{"compound": "SrZnAsO", "space_group": "P-3m1", "method": "r2SCAN", "1D RMS atomic displacement (O, 0 K) [pm]": 5.9, "1D RMS atomic displacement (O, 300 K) [pm]": 9.6, "1D RMS atomic displacement (Zn, 0 K) [pm]": 4.5, "1D RMS atomic displacement (Zn, 300 K) [pm]": 10.0, "1D RMS atomic displacement (As, 0 K) [pm]": 4.1, "1D RMS atomic displacement (As, 300 K) [pm]": 9.0}
{"compound": "RbSnIO₆", "space_group": "P6₃22, No. 182", "method": "r2SCAN", "static dielectric constant κ": 6.5}